First-principles data

## ZrC (Fm-3m), dissolved Si, rich limits set by the pure elements or spontaneous vacancies, ignoring other compounds
optB86b-vdW on r2SCAN geometries results
remark: the same calculation in r2SCAN missed its lab check; this route is in doubt
equilibrium Ea for Zr-vacancy-assisted diffusion from the ground-state site, Zr-rich: 12.98 eV
activation energy for Zr-vacancy-mediated diffusion at equilibrium under C-rich conditions, referenced to the most stable site: 9.42 eV

## ZrN (Fm-3m, No. 225), iron impurity atoms dissolved, element-rich limits at μi = μi(pure element) or where a vacancy formation energy reaches zero, other compounds neglected
RPBE on r2SCAN geometries results
remark: the same calculation in r2SCAN missed its lab check
equilibrium Ea for Zr-vacancy-assisted diffusion from the ground-state site, Zr-rich: 4.92 eV
activation energy for N-vacancy-mediated diffusion at equilibrium under Zr-rich conditions, referenced to the most stable site: 2.47 eV
activation energy for Zr-vacancy-mediated diffusion at equilibrium under N-rich conditions, referenced to the most stable site: 2.63 eV
equilibrium Ea for N-vacancy-assisted diffusion from the ground-state site, N-rich: 8.06 eV